DFT results

gas-phase reaction RuCp2 + Si(NH2)(OSiH3)3 → Ru(NH2)Cp + Si(OSiH3)3(cyclo[CHCHCHCHCH]), second reactant: a molecular model of an amino group on oxide; surface modeled: silicon oxynitride | ωB97X-D3(BJ) | r(Ru–C) of the reacting bond in the first reactant 2.17 Å | Ru–C Mayer bond order in the first reactant (reacting bond) 2.44 | Hirshfeld partial charge on the Ru atom of the first reactant 0.30 e | separation between the Si and N atoms of the second reactant's reacting bond 1.70 Å | MBO(Si–N) for the reacting bond in the second reactant 1.31 | Hirshfeld partial charge on Si at the reaction site of the second reactant 0.58 e
transition state of the gas-phase protolysis Ru(MeCp)2 + HCl → Ru(MeCp)Cl + MeCpH, singlet path; MeCpH: 1-methylcyclopentadiene | ωB97X-D3(BJ) | length of the breaking Ru–C bond 2.17 Å | Ru-C Mayer bond order (breaking bond) 2.06 | length of the breaking H–Cl bond 2.13 Å | H-Cl Mayer bond order (breaking bond) 0.16 | interatomic distance R(Ru-Cl) of the incipient bond 3.30 Å | Mayer bond order of the forming Ru-Cl bond 0.19